First-principles data

| crystal | symmetry | case | theory | remark | result | measured |
|---|---|---|---|---|---|---|
| ordered MoSe0.5Te1.5 | - | neutral vacant tellurium site (site 2 of 3) in a sheet, 36-atom cell | r²SCAN | doubtful | vacuum work function 4.62 eV | - |
| ordered BaSe0.5Te0.5 | Pmmn | sulfur dopant on a selenium site, 1 in 8 | HSE | doubtful: it includes the strain energy of another functional's geometry | substitutional energy 0.07 eV | - |
| Pt3PdGe2 | Pmc21 | - | r²SCAN | - | density of states within about 0.4 eV of the Fermi energy 0.187 states/eV per atom; G_Hill 36.88 GPa; E_Hill 103.7 GPa; VRH Poisson's ratio 0.405; polycrystalline P-wave velocity 3.938 km/s; transverse wave speed cT in a polycrystalline solid 1.573 km/s | - |
| chalcopyrite cadmium tin phosphide | - | tellurium dopant on a phosphorus site, 1 in 16 | optB88-vdW | - | calculated ε(lowest unoccupied) − ε(highest occupied) 0.000 eV | - |
| SnBa3O | Imma | neutral vacant barium site (12-fold site), 30-atom cell | HSE | - | calculated ε(lowest unoccupied) − ε(highest occupied) 0.000 eV | - |
| ordered Rb0.6Li0.4I(010) surface | Immm | 9.1 Å film | GGA-PBEsol | doubtful: the cells may differ in a second way, such as a distortion that only some of them made, so their differences needn't come from the stated change | specific surface energy 0.12 J m-2 | - |
| NiPdHf2Si4 | Pm | antimony dopant on a silicon site (site 4 of 4), 1 in 16 | GGA-PBEsol | - | density of states within about 0.4 eV of the Fermi energy 0.472 states/eV per atom | - |
| PtSnS2Se2 | C2/m | two-dimensional structure, 1 layer | rev-vdW-DF2 | - | absorptance of the freestanding film at 589 nm 7.270 %; absorptance of the freestanding film at 193 nm 12.64 % | - |
| Al3Rh | P63/mmc | - | r²SCAN | - | density of states within about 0.4 eV of the Fermi energy 0.189 states/eV per atom | - |
| ScBiSe3 | P21/m | (010) surface, 5.9 Å film | GGA-PBEsol | - | specific surface energy 0.66 J m-2 | - |
| PtAu2Cu4 | I4/mmm | - | WC | - | density of states within about 0.4 eV of the Fermi energy 0.323 states/eV per atom | - |
| Pd2B(010) surface | Pnnm | 5.1 Å film | optB88-vdW | doubtful | density of states within about 0.2 eV of the Fermi energy 0.488 states/eV per atom | - |
| IrTiSi | Pnma | hafnium dopant on a titanium site, 25% Hf | LDA | - | density of states within about 0.4 eV of the Fermi energy 0.620 states/eV per atom | - |
| cadmium germanium phosphide chalcopyrite | - | zirconium dopant on a cadmium site, 1 in 16 | N12 | - | total spin magnetic moment of the cell 1.987 μB; maximum spin magnetic moment on a single atom 0.682 μB | - |
| Cs6AlSb3 | P21/m | (010) surface, 12.9 Å film | BEEF-vdW | - | VBM depth below vacuum 2.60 eV | - |
| wurtz-stannite CdLi2GeS4 | - | - | HSE | - | calculated bandgap energy 3.47 eV | band gap = 3.1 eV |
| NiFe2Te2 | Ibam | two-dimensional structure, 1 layer | LDA | - | vacuum work function 4.32 eV | - |
| AgRb2AsS4 | P-1 | - | HSE | - | calculated largest energy gap near the Fermi level 2.728 eV; calculated ε(lowest unoccupied) − ε(highest occupied) 2.728 eV | - |
| Sn3AlV12 | Fm-3 | - | SevenNet-l3i5 (machine-learned potential) | - | G_Hill 36.70 GPa; E_Hill 102.1 GPa; frequency of the highest optical mode at Γ in the computed cell 325.7 cm⁻¹; excess enthalpy over a mechanical mixture of Pm-3n V3Sn and Pm-3n V3Al -14.16 meV/atom; VRH Poisson's ratio 0.391; polycrystalline P-wave velocity 5.453 km/s | - |
| RaAs2O6(10-11) surface | P-31m | 13.9 Å film | PET-MAD-S 1.6 (machine-learned potential) | - | specific surface energy 0.57 J m-2 | - |
| In2Hf4BN(10-10) surface | P-3m1 | 8.6 Å film | r²SCAN | - | vacuum work function 3.89 eV | - |
| ordered PbSe0.4Te0.6(11-20) surface | R-3m | 4.5 Å film | HSE | - | electron affinity χ 3.25 eV | - |
| ZnRh2Ta(100) surface | I4/mmm | 6.1 Å film | GGA-PBEsol | - | specific surface energy 2.64 J m-2 | - |
| MnGa2S4 | I-4 | Pb substituting for Ga (site 1 of 2), 1 in 10 | PET-OMat-S (machine-learned potential) | - | substitutional energy 1.63 eV | - |